DFT results

rVV10 predicts that ZrV₂S₄Se₂ (P3̄m1, no. 164) ((0001) biaxial strain, ε = -0.75%) (remark: without LO-TO splitting) has a top optical phonon of 366 cm-1.
EAM (force field) gives Pt2CuAl3 (P-3m1) (remark: without LO-TO splitting) a top optical phonon of 263 cm-1.
PET-OMAD-S (machine-learned potential) predicts that CdZn₄S₃Te₂ (R3m, no. 160) ((112̄0) biaxial strain, ε = -0.75%) (remark: without LO-TO splitting) has a top optical phonon of 329 cm-1.
PET-OMat-S (machine-learned potential) gives Li₃TaTe₄ (P4̄3m, no. 215) (remark: without LO-TO splitting) a top optical phonon of 330 cm-1.
LDA+SOC predicts that In₄Sb₃Bi (P4̄3m, no. 215) (remark: without LO-TO splitting) has a top optical phonon of 173 cm-1.
hybrid DFT (HSE06) predicts that PbHgZn₂S₄ (R3m, no. 160) (fixed CdHgZn₂S₄ cell) (remark: without LO-TO splitting) has a top optical phonon of 366 cm-1.
DFT-PBEsol gives MgSeO₄ (Pmn2₁, no. 31) (remark: without LO-TO splitting) a top optical phonon of 917 cm-1.
SevenNet-l3i5+D3(BJ) (machine-learned potential) gives Hg2Zn3Se4Te (R3m) (-0.5% biaxial strain in the (0001) plane) (remark: without LO-TO splitting) a top optical phonon of 218 cm-1.
hybrid DFT (HSE06) predicts that La4Mg3Ga (R-3m) (at 3 GPa) (remark: without LO-TO splitting) has a top optical phonon of 222 cm-1.
SevenNet-l3i5 (machine-learned potential) predicts that ZnHfO3 (R-3) (remark: without LO-TO splitting) has a top optical phonon of 634 cm-1.
DFT-PBEsol predicts that Ga2AlAs3 (I-4m2) (remark: without LO-TO splitting) has a top optical phonon of 373 cm-1.
DFT (r2SCAN) gives In₄NP₃ (P3m1, no. 156) (remark: without LO-TO splitting) a top optical phonon of 510 cm-1.
PET-OMat-S (machine-learned potential) gives Cs3Au2Br (Immm) (remark: without LO-TO splitting) a top optical phonon of 67 cm-1.
DFT (LDA) predicts that CaZrO₃ (R3c, no. 161) (remark: without LO-TO splitting) has a top optical phonon of 782 cm-1.
DFT (r2SCAN) gives AuAlSiSe4 (I-4) (remark: without LO-TO splitting) a top optical phonon of 418 cm-1.
MACE-MPA-0 (machine-learned potential) gives LaPt2ZnSi2 (P-3m1) (remark: without LO-TO splitting) a top optical phonon of 262 cm-1.
hybrid DFT (HSE06) predicts that ScAgGa (P6̄m2, no. 187) (+1.5% axial strain along [11̄00] at fixed cross-section) (remark: without LO-TO splitting) has a top optical phonon of 206 cm-1.
PET-MAD-S 1.6 (machine-learned potential) gives Fr₂AsOCl₄F (I4mm, no. 107) (-2.4% axial strain in the [001] direction) (remark: without LO-TO splitting) a top optical phonon of 826 cm-1.
PET-OMAD-S (machine-learned potential) predicts that Li3As (Fm-3m) (remark: without LO-TO splitting) has a top optical phonon of 380 cm-1.
PET-OMAD-S (machine-learned potential) predicts that L12 Pd₃Sn ((111) biaxial strain, ε = -0.75%) (remark: without LO-TO splitting) has a top optical phonon of 211 cm-1.
DFT (r2SCAN) predicts that ordered AlP₀.₅As₀.₅ (P4̄m2, no. 115) (under 2 GPa) (remark: without LO-TO splitting) has a top optical phonon of 432 cm-1.
hybrid DFT (HSE06) gives Y₂CoPdC (P4/mmm, no. 123) (remark: without LO-TO splitting) a top optical phonon of 809 cm-1.
PET-OMAD-S (machine-learned potential) predicts that W₂N (P6₃/mmc, no. 194) ((0001) biaxial strain, ε = -0.8%) (remark: without LO-TO splitting) has a top optical phonon of 589 cm-1.
DFT (r2SCAN) gives ZrAuIn (F-43m) (remark: without LO-TO splitting) a top optical phonon of 175 cm-1.